Simulation summary

* ordered Ta0.5Nb0.5N [P3m1]: PET-MAD-S 1.6 (machine-learned potential) elastic constant C44 42.94 GPa
* CoInNi [P3m1]: MACE-MPA-0 (machine-learned potential) elastic constant C44 53.52 GPa, highest zone-centre vibration of the computed cell 217.6 cm⁻¹, Poisson's ratio (Hill average) 0.365, longitudinal speed of sound in a polycrystal 4.230 km/s, transverse speed of sound in a polycrystal 1.952 km/s, elastic Debye temperature 266.9 K
* ordered Ga0.8Al0.2P [I-4]: PET-MAD-S 1.6+D3(BJ) (machine-learned potential) elastic constant C44 64.82 GPa, Poisson's ratio (Hill average) 0.248, Vickers hardness (empirical estimate) 7.484 GPa, longitudinal speed of sound in a polycrystal 6.215 km/s, transverse speed of sound in a polycrystal 3.599 km/s, elastic Debye temperature 438.2 K
* chalcopyrite MgSnAs2: PET-OMAD-S (machine-learned potential) elastic constant C44 28.56 GPa, Poisson's ratio (Hill average) 0.317, longitudinal speed of sound in a polycrystal 4.154 km/s, transverse speed of sound in a polycrystal 2.152 km/s, elastic Debye temperature 237.4 K
* fcc Ir: rev-vdW-DF2 elastic constant C44 274.9 GPa; vs experimental value: C44 262 GPa (fcc)
* Ta2Ag [P-3m1]: EAM (force field) (remark: doubtful: it relaxed to a cell whose proportions differ from the given one's by over 8%) elastic constant C44 37.65 GPa, Poisson's ratio (Hill average) 0.361, longitudinal speed of sound in a polycrystal 4.005 km/s, transverse speed of sound in a polycrystal 1.865 km/s, elastic Debye temperature 237.6 K
* MnFeC2O6 [R-3]: PET-OMat-S (machine-learned potential) elastic constant C44 37.93 GPa, Poisson's ratio (Hill average) 0.297, longitudinal speed of sound in a polycrystal 6.689 km/s, transverse speed of sound in a polycrystal 3.594 km/s, elastic Debye temperature 545.8 K
* InScNP [P3m1]: PET-OMat-S (machine-learned potential) elastic constant C44 22.69 GPa
* Hf3Ge3N8 [R-3m]: PBE elastic constant C44 92.92 GPa, Poisson's ratio (Hill average) 0.260, longitudinal speed of sound in a polycrystal 6.342 km/s, transverse speed of sound in a polycrystal 3.613 km/s, elastic Debye temperature 521.9 K
* PbLaFe2O6 [R32]: PET-OMat-S (machine-learned potential) elastic constant C44 57.61 GPa, Poisson's ratio (Hill average) 0.298, longitudinal speed of sound in a polycrystal 5.470 km/s, transverse speed of sound in a polycrystal 2.933 km/s, elastic Debye temperature 421.1 K
* Mo3C2Si [P6_3/mmc]: SevenNet-l3i5 (machine-learned potential) elastic constant C44 77.14 GPa
* Al2AsBi [P3m1]: LDA (remark: doubtful) elastic constant C44 24.90 GPa, Poisson's ratio (Hill average) 0.284, longitudinal speed of sound in a polycrystal 4.250 km/s, transverse speed of sound in a polycrystal 2.334 km/s, elastic Debye temperature 260.3 K